Simulation summary

* Sr5Ca2 (C2/m), neutral O interstitial, 28-atom cell: PBEsol D(E) averaged from about 0.4 eV below to about 0.4 eV above E_F 1.253 states/eV per atom
* ordered ZnS₀.₂₅Se₀.₇₅ (Cm), neutral Va_S defect, relative to the pure elements, supercell of 32 atoms: LDA (remark: doubtful: it includes the strain energy of another functional's geometry) energy of formation 4.40 eV
* YHf₃N₄ (P6₃/mmc), neutral Va_Hf defect (site 2 of 2), 48-atom simulation cell: r2SCAN-L D(E) averaged from about 0.4 eV below to about 0.4 eV above E_F 0.258 states/eV per atom
* ordered RbCl₀.₈I₀.₂ (C2/m), (100) face, 6.8 Å thick film: PBEsol computed bandgap 3.24 eV
* MgSn₂As₂, (112̄0)-cut slab, thickness ≈ 8 Å, indices referred to the ordered cell, Pb substituted for the outermost Sn: BEEF-vdW (remark: doubtful: the gap is so narrow that the bands may be crossed or inverted) computed bandgap 0.14 eV
* ZrNi2Si2 (I4/mmm), Al substituting for Ni, 1 in 10: HSE06 D(E) averaged from about 0.4 eV below to about 0.4 eV above E_F 0.320 states/eV per atom
* Ga6PAs5 (Cm), (010) surface, 6.0 Å film: PBEsol E_surf 0.75 J m-2
* IrPd₃ (I4/mmm), neutral Pd_Ir defect, 32-atom simulation cell: HISS D(E) averaged from about 0.4 eV below to about 0.4 eV above E_F 0.737 states/eV per atom
* TiGa₆ (P6₃/mmc), neutral Ti_Ga defect (site 1 of 2), 28-atom simulation cell: HSE06 (remark: doubtful: the average over energy may be far from the value at the Fermi level itself, and can even change the other way) D(E) averaged from about 0.4 eV below to about 0.4 eV above E_F 0.305 states/eV per atom
* Pt₄Cu₃ (I4/mmm), (100) face, 6.8 Å thick film: SevenNet-l3i5 (machine-learned potential) E_surf 1.81 J m-2
* Ca₃Pt₃Cu (Cmcm), neutral Va_Cu defect, 42-atom simulation cell: GAM D(E) averaged from about 0.4 eV below to about 0.4 eV above E_F 0.404 states/eV per atom
* ZrFe₄Au (F4̄3m), Mn_Fe defect, 1 out of 16: OFR2 D(E) averaged from about 0.4 eV below to about 0.4 eV above E_F 0.809 states/eV per atom, spin polarization near E_F -40.45 %, net μ_spin per cell 34.87 μ_B, maximum site-projected spin moment 2.919 μ_B
* Nb₃WV₂C₆ (Pm), neutral Va_Nb defect (site 1 of 3), 24-atom simulation cell: HISS D(E) averaged from about 0.4 eV below to about 0.4 eV above E_F 0.286 states/eV per atom
* ZrTaSn₂Se₈ (P2/m): HSE12 D(E) averaged from about 0.4 eV below to about 0.4 eV above E_F 0.156 states/eV per atom
* In₃Ga₃S₂Se₄ (P3m1), Sb_Se defect (site 1 of 4), 1 out of 12: r2SCAN+D3(BJ) a-axis lattice constant 3.812 Å, length of lattice vector c 24.91 Å, average distance from the impurity site to the 3 nearest atoms 2.807 Å, ΔV_atom/V_atom 0.950 %
* HfTi₂VO₈ (Cm), neutral Va_Ti defect (6-fold site), 36-atom simulation cell: PBEsol+U net μ_spin per cell 1 μ_B, maximum site-projected spin moment 0.801 μ_B
* YSc2H3I6 (Cm): rVV10 bulk modulus B_0 31 GPa
* GaAl₃BAs₅ (Imm2), (010) face, 7.7 Å thick film: PET-OMat-S (machine-learned potential) E_surf 0.64 J m-2
* InB3N4 (P3m1), (11-20) surface, 6.9 Å film: mBEEF CBM depth below vacuum 4.63 eV
* Au₂Ag₆Sb (Immm): PET-MAD-S 1.6 (machine-learned potential) Voigt–Reuss–Hill shear modulus 19.18 GPa, E_VRH 53.81 GPa, Poisson's ratio (Voigt–Reuss–Hill average) 0.403, aggregate compressional wave velocity V_P 3.185 km s⁻¹, transverse acoustic velocity v_T in polycrystalline form 1.285 km s⁻¹, θ_D from elastic constants 163.9 K
* Ti₄C₂GeSn (P6̄m2): PET-OMat-S (machine-learned potential) C44 105.6 GPa, Poisson's ratio (Voigt–Reuss–Hill average) 0.222, aggregate compressional wave velocity V_P 6.764 km s⁻¹, transverse acoustic velocity v_T in polycrystalline form 4.045 km s⁻¹, θ_D from elastic constants 549.8 K
* Cu2CdSiSe4 (Pmn21), C substituting for Se (site 2 of 3), 1 in 16: DD-RSH-CAM computed E_gap (HOMO-LUMO) 0.302 eV, maximum site-projected spin moment 0.210 μ_B
* ordered In₀.₇₅Ga₀.₂₅P (I4̄2m), (100) face, 8.7 Å thick film: MS-PBEl ionisation energy 5.32 eV
* Hg₃Mg₆SeS₅Te₃ (P31m): B3PW91 computed bandgap 1.34 eV
* SrSiV2O8 (P-3), (10-10) surface, 9.2 Å film: HSE06 computed bandgap 4.51 eV
* BaCuAlSi₂ (I4̄m2): HSE06 D(E) averaged from about 0.4 eV below to about 0.4 eV above E_F 0.174 states/eV per atom
* MgLa₂GeO₆ (R3̄), Cu_Ge defect, 1 out of 4: PBEsol+DMFT largest local d moment surviving at long times in the paramagnet 0.534 μ_B, maximum instantaneous local moment of a d shell 1.016 μ_B
* Ti₃VC₂P₂ (P3m1), (112̄0) face, 6.2 Å thick film: r2SCAN vacuum work function 4.22 eV
* barium cuprate (P4/mmm): HISS D(E) averaged from about 0.4 eV below to about 0.4 eV above E_F 0.141 states/eV per atom
* K2ZnTe2 (C2/c), neutral K vacancy, 30-atom cell, from the pure elements: SevenNet-l3i5 (machine-learned potential) energy of formation 1.87 eV
* SrPbZnReO₆ (I4̄): PBEsol atomic volume 12.5 Å³/atom
* Al4TeS3Se2 (Cm): r2SCAN electron effective mass 0.41 mₑ